Simulation summary

Q: What does PBEsol give for ordered Mg0.5Zn0.5Se (space group R3m, No. 160) (at 3 gigapascals)?
A: The unit-cell parameter a is 4.016 angstrom, the lattice constant c is 19.83 angstrom, the ρ is 4.454 g/cm³, the average distance from each atom to its closest neighbor is 2.436 angstrom, the shortest center-to-vertex distance in the Se coordination polyhedron is 2.407 angstrom and the largest Se–ligand distance in the first coordination shell is 2.530 angstrom.

Task: estimate the PBEsol result for AgSn2 (space group Fm-3m).
Answer: unit-cell parameter a 6.677 angstrom, ρ 7.704 g/cm³ and average distance from each atom to its closest neighbor 2.891 angstrom

Q: What does PBEsol give for ordered W0.5Mo0.5 (space group R-3m, No. 166) (at 3 gigapascals)?
A: The unit-cell parameter a is 2.960 angstrom, the lattice constant c is 12.46 angstrom, the ρ is 14.75 g/cm³, the average distance from each atom to its closest neighbor is 2.689 angstrom, the shortest center-to-vertex distance in the W coordination polyhedron is 2.689 angstrom and the largest W–ligand distance in the first coordination shell is 2.960 angstrom.

Q: What does PBE+U give for SnV4O12 (space group C2)?
A: The unit-cell parameter a is 10.41 angstrom, the lattice constant b is 9.151 angstrom, the lattice constant c is 6.006 angstrom and the conventional unit cell angle β is 110.0 °.

Q: What does PBE+U give for AgGdGe2O6 (space group C2/c, No. 15)?
A: The unit-cell parameter a is 10.66 angstrom, the lattice constant b is 10.09 angstrom, the lattice constant c is 5.725 angstrom and the conventional unit cell angle β is 107.8 °.

Task: estimate the PBE result for AsCuK2 (space group Cmcm, No. 63) (at 4.5 gigapascals).
Answer: unit-cell parameter a 9.618 angstrom, lattice constant b 7.378 angstrom, lattice constant c 5.575 angstrom, ρ 3.638 g/cm³, average distance from each atom to its closest neighbor 2.791 angstrom and shortest center-to-vertex distance in the Cu coordination polyhedron 2.325 angstrom

Task: estimate the PBEsol result for Ba2S6TaY (space group Fm-3m, No. 225) (at 4 gigapascals).
Answer: unit-cell parameter a 9.854 angstrom, ρ 5.116 g/cm³, average distance from each atom to its closest neighbor 2.615 angstrom and average nearest-neighbor distance at the 6-coordinate Y site 2.552 angstrom

Task: estimate the r²SCAN+D3(BJ) result for Pt2Se8SnTa (space group P2/m, No. 10).
Answer: unit-cell parameter a 5.798 angstrom, lattice constant b 7.577 angstrom, lattice constant c 6.319 angstrom, ρ 7.906 g/cm³, average distance from each atom to its closest neighbor 2.557 angstrom and conventional unit cell angle β 90.61 °